Computed values

monoclinic ZrO$_{2}$ (space group P2$_{1}$/c), $\mathrm{Sc_{Zr}}$–$\mathrm{Ta_{Zr}}$ complex, charge state 0 / r2SCAN meta-GGA (remark: such values missed their lab check, which had only other elements) / initial-state Zr 3d core-level shift ΔE$_{B}$ with respect to the perfect crystal for the atom at 3.2 Å from the defect centre 0.06 eV / initial-state Zr 3d core-level shift ΔE$_{B}$ with respect to the perfect crystal for the atom at 4.4 Å from the defect centre -0.10 eV
HfZrO$_{4}$ (space group Pc), $\mathrm{N_{O}}$–$\mathrm{Ta_{Hf}}$ complex, polar orthorhombic, layer-by-layer Hf/Zr ordering on (001), defect charge 0, O site (nearest neighbors: 2 Hf at 2.13–2.25 Å, 2 Zr at 2.13–2.26 Å) / r2SCAN meta-GGA (remark: such values missed their lab check, which had only other elements) / initial-state Zr 3d ΔBE referenced to the defect-free host (1 atom, distance to defect center 2.7 Å, algebraic minimum over 2 nonequivalent sites at that distance) -0.28 eV / initial-state Zr 3d core-level shift (CLS, binding-energy scale) from pristine bulk for one atom in the shell 2.7 Å from the defect center, higher in value of the shell's 2 site classes -0.12 eV / initial-state Hf 4f core-level shift ΔE$_{B}$ with respect to the perfect crystal for the atom at 2.7 Å from the defect centre -0.12 eV